Computed values

| compound | space group | functional | remark | result |
|---|---|---|---|---|
| TiVS2Se2 | P-3m1 | rMS-RPBEl | doubtful: it includes the strain energy of another functional's geometry | formation energy from the elements -0.94 eV atom⁻¹ |
| C4H12F2CuN20 | P4nc | PBEsol+DMFT | - | maximum long-time d-shell magnetic moment in the paramagnetic phase 0.771 Bohr magnetons; maximum equal-time d-shell moment 0.897 Bohr magnetons |